* tetragonal MoSi2 (moly disilicide) [I4/mmm], substrate-free layer, 0.68 nm thick, parallel to the (110) plane, thickness: 3 atomic layers, top-side adsorbate: ordered F at 5.6 atoms/nm², temperature: 300 K, transport direction: [1-1-1]: RPBE on rescaled r2SCAN geometries (remark: not checked against measurements) ballistic conductance normalised to width 4.60 G₀/nm, ballistic electrical conductance divided by cross-section area 0.520 ×10¹⁵ S/m², specific ballistic conductance (G/A) divided by its bulk value 3.58, conductivity relative to bulk at the same constant relaxation time 2.10, ballistic conductance normalised by that of the bare film for the same transport direction 0.859
* monoclinic hafnium(IV) oxide, C-S pair (C_O–S_O), charge +1, at a 3-fold site of O, C1 symmetry, local vibrational mode: the only one, shared by the defect's C and S: RPBE at r2SCAN's lattice (remark: its lab check passed, but had no case like this; may lie within the host's longitudinal optical band) harmonic vibrational wavenumber 841 1/cm